Compound  Space group  Method  Mn 3d orbital occupancy per atom  DOS-weighted average of E − EF over occupied Mn 3d states [eV]  Zn 3d orbital occupancy per atom  DOS-weighted average of E − EF over occupied Zn 3d states [eV]
MnZn  P4/nmm  r2SCAN  5.7  -3.26  10  -7.74